Simulation summary

Within DFT (r2SCAN), Au replacing Zr (Au_Zr) in baddeleyite (O2Zr) (net charge +1 e) (remark: such values missed their lab check) is found to have an initial-state O 1s core-level binding energy shift relative to the defect-free crystal for an atom 2.0 Å from the defect center (4th highest value among 4 inequivalent site types at that distance) of 1.03 eV, an initial-state chemical shift of the oxygen 1s binding energy, referenced to the perfect host, for the atom with the 3rd highest value among 4 distinct kinds located 2.0 Å from the centre of the defect of 1.19 eV, an O 1s BE(defective) − BE(pristine), initial state only, single atom, 2nd highest value of 4 kinds of site at 2.0 Å from the defect centre of 1.30 eV, an initial-state O 1s core-level binding-energy shift relative to the perfect crystal (single atom 2.0 Å from the defect center, highest value among 4 inequivalent sites at that distance) of 1.54 eV, an initial-state O 1s core-level binding-energy shift relative to the perfect crystal (single atom 2.1 Å from the defect center, lower value of the 2 inequivalent sites at that distance) of 0.83 eV and an initial-state ΔE_B(O 1s) w.r.t. perfect crystal (one atom at r = 2.1 Å from defect center, higher-valued of 2 site types at this r) of 0.98 eV. Within DFT (r2SCAN), the vacancy-H pair (v_Si–H_i) in zircon (O4SiZr) (net charge -3 e) (remark: such values missed their lab check) is found to have an initial-state ΔE_B(O 1s) w.r.t. perfect crystal (one atom at r = 3.3 Å from defect center, higher-valued of 2 site types at this r) of -0.68 eV, a Si 2p binding energy shift relative to defect-free bulk in the initial-state approximation (single atom 3.4 Å from the defect centre) of -0.71 eV, an O 1s binding energy shift relative to defect-free bulk in the initial-state approximation (single atom 3.4 Å from the defect centre) of -0.81 eV and an O 1s binding energy shift relative to defect-free bulk in the initial-state approximation (single atom 3.7 Å from the defect centre) of -0.85 eV. The La-H pair (La_Hf–H_i) in baddeleyite-type HfO2 (net charge 0 e) was studied in DFT (r2SCAN) (remark: such values missed their lab check), where its O 1s binding energy shift relative to defect-free bulk in the initial-state approximation (single atom 3.3 Å from the defect centre) equals -0.01 eV, its O 1s binding energy shift relative to defect-free bulk in the initial-state approximation (single atom 3.4 Å from the defect centre) equals -0.18 eV, its O 1s binding energy shift relative to defect-free bulk in the initial-state approximation (single atom 3.6 Å from the defect centre) equals -0.27 eV, its O 1s binding energy shift relative to defect-free bulk in the initial-state approximation (single atom 3.7 Å from the defect centre) equals -0.05 eV, its O 1s binding energy shift relative to defect-free bulk in the initial-state approximation (single atom 4.4 Å from the defect centre) equals 0.21 eV and its O 1s binding energy shift relative to defect-free bulk in the initial-state approximation (single atom 5.0 Å from the defect centre) equals 0.26 eV. Within DFT (r2SCAN), the Mg-Zr pair (Mg_Sc–Zr_Sc) in cubic O3Sc2 (charge state 0, on the Sc site with 6 O neighbors at 2.12 Å and the Sc site with 6 O neighbors at 2.08–2.16 Å) (remark: such values missed their lab check) is found to have an O 1s binding energy shift relative to defect-free bulk in the initial-state approximation (single atom 3.1 Å from the defect centre) of 0.35 eV, an O 1s core-electron binding energy shift ΔCEBE referenced to defect-free bulk (initial-state model, mean of 2 atoms at a distance of 3.5 Å from the defect centre) of -0.37 eV and an O 1s binding energy shift relative to defect-free bulk in the initial-state approximation (single atom 3.6 Å from the defect centre) of 0.31 eV.